According to RPBE//rev-vdW-DF2, the reaction MoO2Cl2* + H* → MoO2Cl* + HCl* on Mo/Si-terminated tetragonal MoSi2(110) (remark: probably too high; only an estimate, as no saddle converged) has an activation energy relative to the separately adsorbed reactants of 1.29 eV. At the r²SCAN level, C15 ScIr₂ (Fd3̄m) (geometry optimized at the r²SCAN level) (remark: the lattice has imaginary phonons at 295 K in one or more functionals) shows a specific Sharvin conductance, (001) plane of 0.391 ×10¹⁵ S/m², a specific Sharvin conductance, (110) plane of 0.372 ×10¹⁵ S/m² and a specific Sharvin conductance, (111) plane of 0.373 ×10¹⁵ S/m². At the r2SCAN+rVV10 level, polar orthorhombic (Pca21) Hf0.5Zr0.5O2 with La on 6.25% of the cation sites and compensating vacancies on 1.56% of the O sites ((001) film at -2% biaxial strain, one quasi-random Hf15Zr15La2O63 cell, lowest unconstrained path found for polarization reversal in 32 formula units) (remark: not checked against measurements) shows a polarization switching barrier of 26.0 meV per formula unit. At the r2SCAN molecular dynamics level, a recoiling Al atom in AlN (P63mc) (wurtzite structure, bonded to 4 N, 192-atom cell at 0 K, kicked along [0.78 0.11 -0.89 -1], 52° from pointing at a bonded neighbour, on a line that passes 1.0 Å from the Al atom 4.2 Å ahead, one trajectory after a recoil of 42.8 eV) shows an excess potential energy over the defect-free crystal at t = 3.22 fs of 2.87 eV, an excess potential energy over the defect-free crystal at t = 5.17 fs of 5.79 eV, an excess potential energy over the defect-free crystal at t = 7.2 fs of 8.09 eV, an excess potential energy over the defect-free crystal at t = 10.77 fs of 11.37 eV, an excess potential energy over the defect-free crystal at t = 16.22 fs of 14.14 eV and an excess potential energy over the defect-free crystal at t = 24.41 fs of 24.38 eV. At the transition-state theory on ωB97M(2)//PBE0-D3(BJ) level, the gas-phase reaction Mo(Me-amd)3 + H2 → MoH(Me-amd)2 + HMe-amd (Me-amd: N,N'-dimethylacetamidinato) (remark: not checked against measurements; oxidative addition wasn't searched) shows a log10 of the rate per molecule in s⁻¹ at a co-reactant partial pressure of 100 Pa and 200 °C of -14.4, a log10 of the rate per molecule in s⁻¹ at a co-reactant partial pressure of 100 Pa and 300 °C of -11.3 and a log10 of the rate per molecule in s⁻¹ at a co-reactant partial pressure of 100 Pa and 400 °C of -9.2. At the r2SCAN-D4/SMD//B3LYP-D4 with no outer waters level, the aqueous conversion of [MoCl2(OH)4]²⁻ (octahedral, triplet) to [MoOCl2(OH)2]²⁻ (trigonal bipyramidal, triplet) (balanced by liquid water) (remark: not checked against measurements) shows a standard Gibbs energy change (ΔG°, 25 °C) of 14.8 kJ mol⁻¹. According to HSE06, C on O's site next to interstitial H in monoclinic HfO2 (P21/c) (in its lowest form at each charge) (remark: not checked against measurements) has an algebraically smallest eigenvalue of P_ij, the elastic dipole tensor, in the +3 charge state with E_F at the valence-band edge (positive if the crystal expands) of -0.4 eV, an intermediate principal double-force moment of the defect (elastic dipole, positive = expansive), charge +3, Fermi level at the top of the valence band of 11.8 eV and a largest principal value of the elastic dipole tensor in charge state +3 with the Fermi level at the VBM (positive for lattice expansion) of 15.0 eV. According to HSE06, a Si atom (bonded to 4 O at 1.60 to 1.68 Å; 2.3 Å from the defect's centre; 2.9 Å into the amorphous SiO2 from the interface) at an O vacancy (charge +2; 4.6 Å into the amorphous SiO2 from the interface) in a stack of orthorhombic Hf₀.₅Zr₀.₅O₂(100)/amorphous SiO₂ stack (remark: one small model of the interface; the alloy is an ordered stand-in; atoms move off their sites) has a ground-state Si partial charge from intrinsic atomic orbitals of 1.84 e.